amorphous InGaO_x (In/Ga = 1/2), Ga atom (bonded to 4 O; 3.03 Å from the defect) at interstitial H (charge -1; as a hydroxyl; nearest metals Ga at 2.5 Å, In at 2.7 Å, Ga at 2.8 Å, Ga at 3.0 Å and In at 3.1 Å); LAK on r²SCAN geometries (remark: such values missed their lab check; a learned potential made the glass; metals trap two of the electrons, and in HSE06 such forms are almost never as stable as charge +1); quadrupole coupling C_Q of ⁷¹Ga: 13.7 MHz
amorphous Ga2O3, Ga atom (bonded to 4 O at 1.83 to 1.90 Å), defect-free, quenched sample 5; HSE06 on r²SCAN geometries (remark: such values missed their lab check; a learned potential made the glass); quadrupole coupling C_Q of ⁷¹Ga: 8.6 MHz